Simulation summary

β-Si3N4(0001) termination carrying 6.0 NH2 + 6.0 NH per nm², Si atom (bonded to 2 H, and to N of the surface) of intact adsorbed SiH2, at a coverage of 0.67/nm² | HSE06 ΔSCF on r2SCAN+rVV10 geometries (remark: its lab check passed, but had no case like this) | binding energy E_b of the silicon 2p3/2 level with respect to the vacuum level of the surface without adsorbates (calibrated to one measured line): 103.26 eV | ΔBE(Si 2p3/2) vs. the substrate peak: -1.42 eV
amorphous InGaZnO4 cooled from the melt at 270 K/ps, O atom (neighbours Zn at 1.89 Å (which has 4 O), Zn at 1.94 Å (4 O), Zn at 2.12 Å (5 O), In at 2.14 Å (5 O)), defect-free, melt-quenched sample 4 | DFT (r2SCAN) (remark: not checked against measurements; a learned potential made the glass) | initial-state chemical shift of the O 1s binding energy from its mean in the defect-free film: -0.34 eV
TaSi2 (tantalum disilicide) in P6_222, #180, Ta vacancy defect | DFT (r2SCAN) (remark: not checked against measurements; a lower path may exist) | migration volume in the basal plane: 8.1 Å³ | Vineyard attempt frequency in the basal plane: 680 THz | unstable-mode frequency (magnitude) at the saddle point for a jump in the ab plane: 3.0 THz
amorphous SiO2 with 4.1 OH per nm², band of the antisymmetric deformation of CH3 bonded to Si (4 modes per cell) at the reacting site before the step O-H* + O-SiMe2(NMe2)* → (O)2SiMe2* + HNMe2 (earlier: SiMe2(NMe2)2 binds at O-H and loses NMe2 as HNMe2), 1.5 nm² cell | r2SCAN+rVV10 (remark: such values missed their lab check in r2SCAN+rVV10; one small patch, and a learned potential made the glass) | mean harmonic wavenumber weighted by IR intensity: 1445 cm^-1 | harmonic frequency with H replaced by D: 1042 cm^-1
C on Si's site near the interface of SiO2 on the polar faces of 4H-SiC, 1.4 Å into the 4H-SiC from interface 2, the C face, (000-1), of 4H-SiC against SiO2, at a site bonded to 4 C | hybrid DFT (HSE06) (remark: one site in one model; a metastable level; includes a wider rearrangement of the stack; this method missed its lab check; includes rebonding) | vertical +2 → +1 trap level referenced to the VBM of 4H-SiC: 1.82 eV | E_rel (q: +2 → +1, after the vertical transition): 0.68 eV | vertical +1 → +2 trap level referenced to the VBM of 4H-SiC: -0.06 eV | E_rel (q: +1 → +2, after the vertical transition): 1.19 eV | ΔQ between the relaxed geometries of charge states +2 and +1: 12.3 amu^½ Å
strontium-doped wurtzite ZnO (16.7% of cation sites), fully relaxed Zn40Sr8O48 supercell, one special quasi-random structure | hybrid DFT (HSE06) (remark: not checked against measurements) | lattice constant a: 3.367 angstrom | lattice parameter c: 5.329 angstrom
pristine (001) facet of m-HfO2, C atom (in C2H5O; bonded to 2 H, O and C) of reacted EtOH (split into C2H5O (on Hf) and H (on O)), at a coverage of 0.95/nm² | r2SCAN ΔSCF on r2SCAN+rVV10 geometries (remark: its lab check passed, but had no case like this; the surface is metastable, as it has a lower form; other products may be lower) | binding energy E_b of the carbon 1s level with respect to the vacuum level of the surface without adsorbates (calibrated to one measured line): 291.79 eV
amorphous Si42C10O64 cell representing H-free SiOC with 9 at.% C, reaction Si-O + HF → Si-F + H-O of one molecule with one Si-O bond, one representative site, d(Si–O) = 1.63 Å, ∠Si–O–Si = 134°, attacked Si bound to 4 O, leaving O to 2 Si | rev-vdW-DF2 on r2SCAN+rVV10 geometries (remark: the same calculation in r2SCAN+rVV10 missed its lab check on reaction energies; the glass is a bond-switching model; the attacked bond doesn't fully break) | overall reaction energy from the free gas molecule and guest-free glass to the product (negative if downhill): 0.24 eV
dissociative attachment process e + Zn(SiCl3)Cl → Cl⁻ + Zn(SiCl3) in the gas phase | PBE0-D3(BJ)//ωB97X-D3(BJ) (remark: not checked against measurements) | 0 K thermochemical limit for the reaction: 0.87 eV
amorphous In-Zn mixed oxide with a molar In-to-Zn ratio of 1:1, O atom (bonded to 2 In and 2 Zn at 1.97 to 2.15 Å), defect-free, melt-quenched sample 4 | LAK on r2SCAN geometries (remark: such values missed their lab check; a learned potential made the glass; the sign means little, as η is near 1) | NQCC C_Q for ¹⁷O: 2.93 MHz
the gas-phase dissociation WF2Cl → WFCl + F | CCSD(T)//ωB97X-D3(BJ) (remark: not checked against measurements; a ground state's spin is unsure) | 0 K bond dissociation energy: 5.46 eV
clean Co(0001), Cl atom (in C3H7ClSi; bonded to Si, and to Co of the surface) of reacted Si(nPr)Cl3 (split into C3H7ClSi (on Co) and 2 × Cl (on Co)), at a coverage of 1.19/nm² | r2SCAN ΔSCF on r2SCAN+rVV10 geometries (remark: its lab check passed, but had no case like this; other products may be lower) | chlorine 2p3/2 electron binding energy below the Fermi level after calibration against a single experimental peak: 198.74 eV
Si(100) (2×1) reconstructed surface with every dimer atom capped by one H, reaction AcOH → C2H4O2* (in which the surface's Si-Si bond parts; AcOH = acetic acid), 1.18 nm² surface unit cell | r2SCAN+rVV10 (remark: this method missed its lab check on barriers) | activation barrier from the adsorbed state: 1.55 eV | saddle-point energy relative to the isolated reactants: 1.19 eV
free-standing (011) slab of antipolar orthorhombic (Pbca) ZrO2 with 8 cation layers, top and bottom surfaces each with 3 H2O added per 74 Å², Miller indices of the 10.1 × 5.3 × 5.1 Å cell | r2SCAN on r2SCAN+rVV10 geometries (remark: not checked against measurements) | energy with respect to the bulk monoclinic (P21/c) phase and isolated H2O at 0 K: 185.8 meV per cation | parent-crystal ΔE vs. bulk monoclinic (P21/c): 39.8 meV per cation
gaseous TiH(NHMe)3⁻, doublet, anion of: hydridotris(methylamido)titanium | ωB97X-D3(BJ) | distance from central Ti to ligand H: 1.841 angstrom | smallest titanium–nitrogen internuclear separation (central atom to ligand): 1.974 angstrom | longest centre–ligand distance r_max(Ti–N): 1.989 angstrom | smallest H–Ti–N bond angle: 108 deg | largest H–Ti–N bond angle: 112 deg | smallest nitrogen–titanium–nitrogen angle: 107 deg
lanthanum-doped wurtzite Al0.75Sc0.25N (16.7% of cation sites), (0001)-oriented film at -3% biaxial strain, single Al28Sc12La8N48 special quasirandom structure | DFT (LDA) (remark: not checked against measurements) | ε_11^S (static, ⊥ c): 13.98 | ε_33^S (static): 15.82
amorphous Si36N22C28H54 (SiCN:H, [H] = 39 at.%), reaction Si-N + CH3OH → Si-OCH3 + H-N of one molecule with one Si-N bond, N bound to 3 Si is displaced from Si with 1 N and 3 C ligands, at a single representative 1.77 Å bond forming Si–N–Si angles of 113° and 119° | r2SCAN+rVV10 (remark: this method missed its lab check on reaction energies; the glass is a bond-switching model) | free energy change of the reaction at 25 °C with every gaseous species at 1 bar: 1.03 eV | free energy change of the reaction at 400 °C with every gaseous species at 1 bar: 1.70 eV | free energy change of the reaction at 900 °C with every gaseous species at 1 bar: 2.54 eV
clean w-ZnO(10-10), etch step PF3(g) → F (on 2 Zn) + PF2 (on 1 O and 1 Zn) (PF3 breaking its P-F bond), 1.34 nm² supercell | r2SCAN+rVV10 (remark: the path starts from an adduct; the saddle covers only a later part of the step) | zero-point correction to the activation barrier (from the start of the path): 0.00 eV
clean amorphous Al2O3 surface, surface O atom (bonded to 3 Al; 3.2 Å below the adsorbate-free surface's top heavy atom) beside reacted HF (split into F (on Al) and H (on O)), at a coverage of 0.90/nm² | r2SCAN+rVV10 (remark: one small patch, and a learned potential made the glass; other products may be lower) | shortest O–Al bond length: 1.80 angstrom | length of the longest oxygen–aluminum bond: 1.96 angstrom
C (carbon) in Fd-3m, #227, substitutional Ce, neutral, defect concentration 1 × 10²⁰ cm⁻³ | r2SCAN + T-matrix and Boltzmann transport (remark: this method missed its lab check) | mean phonon-defect scattering rate τ⁻¹ at 4 THz from the mass perturbation V_M alone: 10 ns⁻¹ | mean phonon-defect scattering rate τ⁻¹ at 6 THz from the mass perturbation V_M alone: 310 ns⁻¹ | mean phonon-defect scattering rate τ⁻¹ at 8 THz from the mass perturbation V_M alone: 600 ns⁻¹ | mean phonon-defect scattering rate τ⁻¹ at 12 THz from the mass perturbation V_M alone: 90 ns⁻¹ | mean phonon-defect scattering rate τ⁻¹ at 16 THz from the mass perturbation V_M alone: 57 ns⁻¹ | mean phonon-defect scattering rate τ⁻¹ at 24 THz from the mass perturbation V_M alone: 76 ns⁻¹
F_O defect in a-In-Ga-Zn-O with a cation ratio of In:Ga:Zn = 3:1:2, O site originally coordinated by four In atoms at 2.08, 2.16, 2.20 and 2.28 Å | HISS (remark: a learned potential made the glass; not checked against measurements; one site in one model) | O-vacancy filling reaction energy vs. ½F2 (q_empty = 0, q_filled = +1, E_F at CBM, favorable below zero): -4.05 eV | O-vacancy filling reaction energy vs. ½F2 (q_empty = +2, q_filled = +1, E_F at CBM, favorable below zero): -5.45 eV
surface-bound SiBrCl3 on silicon-terminated Mo3Si(110) | detailed balance with unit sticking on optB88-vdW//rev-vdW-DF2 (remark: the same calculation in rev-vdW-DF2 missed its lab check on binding energies; an adsorbed state has a lower form, perhaps behind a barrier) | log₁₀ of the desorption rate coefficient in s⁻¹ at 200 °C: 10.8 | log₁₀ of the desorption rate coefficient in s⁻¹ at 300 °C: 11.7 | log₁₀ of the desorption rate coefficient in s⁻¹ at 400 °C: 12.3
dissociation of adsorbed BH into adsorbed B and H on Mo(110) with 8.9 preadsorbed Cl atoms per nm², 1.12 nm² surface supercell | rev-vdW-DF2 (remark: this method missed its lab check on clean surfaces' barriers; the surface itself rearranges; the layer rearranges into a higher form than its reference, and a lower one may exist; an adsorbed atom has sunk below the surface; the barrier may be too high, as the path starts above the reactants' lowest state) | E_a,rev (from separately adsorbed products): 0.63 eV
reaction chain-C6* → CCCCC* + C* on Si-terminated PtSi(011) (axes b < a < c), chain-C6: a chain of bare carbon atoms | r2SCAN+rVV10//rev-vdW-DF2 (remark: the same calculation in rev-vdW-DF2 missed its lab check) | energy barrier for the surface reaction from the adsorbed initial state: 2.64 eV
gaseous OMCTS, name: octamethylcyclotetrasiloxane | binary-encounter-Bethe (BEB) theory on Hartree-Fock orbitals with an ωB97M-V threshold (remark: not checked against measurements) | total electron-impact ionization cross section at 10 eV: 0.0349 Å² | total electron-impact ionization cross section at 12 eV: 0.799 Å² | total electron-impact ionization cross section at 15 eV: 2.90 Å² | total electron-impact ionization cross section at 20 eV: 11.4 Å² | total electron-impact ionization cross section at 30 eV: 24.3 Å² | total electron-impact ionization cross section at 50 eV: 35.5 Å²
pristine NiAl (110) facet, I atom (bonded to Ti, and to Al of the surface; one of 2 alike) of intact adsorbed TiI4, at a coverage of 1.08/nm² | PBEsol ΔSCF on r2SCAN+rVV10 geometries (remark: not checked against measurements; at best metastable, as a reacted form is lower) | core-level I 3d5/2 binding-energy shift (relative to I bonded to Ti in gaseous titanium tetraiodide, after adding the adsorbate-free surface's work function): -1.89 eV
gas-phase reaction InH2(NiPr2) → InH3 + iPrN=CMe2 | r2SCAN-D4//PBE0-D3(BJ) (remark: not checked against measurements) | enthalpy of activation at 298 K (one step): 104.1 kJ/mol
GaN (P63mc) with O on 1.39% of the N sites (6.1×10²⁰ cm⁻³), periodic array of neutral dopants, at the undoped r2SCAN lattice | DFT (r2SCAN) (remark: the same calculation in HSE06 missed its lab check) | SOC-induced change in the optical effective mass (undoped host, rigid-band approximation, same electron concentration): 0.0 %
adsorbate-free AlN(10-10), ordered monolayer of the thiol C18H38S (R-SH → RS* + H*, R = octadecyl, H* on a surface anion), 2.59 molecules/nm², 2 per cell | rev-vdW-DF2 (remark: this kind of calculation missed its lab check; such tilts were far too large) | average cant angle of the tails, measured from the surface normal: 63 deg
[RhCl(CO)2]2 + O2 thermal ALD of Rh on an Rh(111) substrate, doses: 10 Pa for 2 s then 100 Pa for 10 s, with 5 s purges | a mean-field microkinetic model on r2SCAN+rVV10//rev-vdW-DF2 (worse than guessing on published processes) (remark: this model missed its lab check; the model has no sink for the precursor's carbon, so any that stays limits growth; the slab's lower magnetic state isn't used; no growth of Rh, with solid Rh2O3 favoured; that may be false, as this functional puts deposition too far uphill) | net Rh deposition per ALD cycle at 100 °C: 0.00 atoms/nm²
N2 on clean W(110), molecular adsorption, coverage 0.88 nm⁻² | vdW-DF2 (remark: the same calculation in r2SCAN+rVV10 missed its lab check) | electronic adsorption energy ΔE_ads, exothermic negative: -0.69 eV
Al2O3/Al0.25Ga0.75N(0001) interface, Al atom (bonded to 4 O at 1.74 to 1.86 Å; 2.3 Å from the defect's centre; 4.1 Å into the amorphous Al2O3 from the interface at the N face (000-1) of Al0.25Ga0.75N) at an O vacancy (charge 0; 3.2 Å into the amorphous Al2O3 from the interface at the N face (000-1) of Al0.25Ga0.75N) in a stack | hybrid DFT (HSE06) (remark: one small model of the interface; the glass has partly ordered) | ground-state intrinsic atomic orbital (IAO) charge on the aluminum atom: 1.24 e